Q: What does SevenNet-0 (machine-learned potential) give for NiIr (001) (I4₁/amd) (film thickness 5.6 Å)?
A: The γ_surf is 2.65 J/m².

Task: estimate the HSEsol result for a Sb-for-Si substitution (site 4 of 5) in Ta₃Si₅C₈ (Pm) (substitution level 1/10).
Answer: DOS within ~0.4 eV of EF 0.226 states/eV per atom

Task: estimate the r2SCAN+D3(BJ) result for NbTaI₆Br₂ (C2).
Answer: enthalpy of mixing ΔH_mix from the C2/m end members TaI₃Br and NbI₃Br -2.195 meV atom⁻¹

Task: estimate the DFT-LDA result for CuGeAsS (11-20) (R3m) (film thickness 3.8 Å) (remark: doubtful: it includes the strain energy of another functional's geometry).
Answer: γ_surf 0.68 J/m²

Q: What does DFT (r2SCAN) give for the (100) surface of InGa4Al (C2/m) (6.8 Å film)?
A: The E_vac − EF is 3.88 eV.

Q: What does hybrid DFT (HSE06) give for Cu₈Co (001) (I4/mmm) (film thickness 3.6 Å) (remark: doubtful)?
A: The DOS within ~0.2 eV of EF is 0.311 states/eV per atom.

Q: What does PET-OMat-S (machine-learned potential) give for Al₂Rh₃Mo (P4/mmm)?
A: The bulk elastic modulus is 214 GPa.

Q: What does DFT (r2SCAN) give for a Ti-for-Cu substitution in L10 CuAu (substitution level 1/16)?
A: The a is 2.923 Å, the unit-cell edge length c is 3.434 Å, the average nearest-neighbor distance at the 12-coordinate dopant site is 2.781 Å and the volumetric strain based on volume per atom is 1.014 %.

Task: estimate the DFT (PBEsol) result for Si₄CGe₃ (Cm).
Answer: bulk elastic modulus 95 GPa

Task: estimate the PET-OMat-S (machine-learned potential) result for the neutral In vacancy (site 6 of 8) in In₈As₃Sb₅ (R3m) (48-atom cell, chemical potentials of the pure elements).
Answer: E_form 2.03 eV

Q: What does DFT (PBEsol) give for LaCo2Ga5 (Immm)?
A: The ΘD (elastic) is 329.2 K.

Q: What does DFT (PBEsol) give for CaBaLi₂P₂ (11-20) (P-3m1) (film thickness 6.6 Å)?
A: The computed direct gap Eg,dir is 0.802 eV.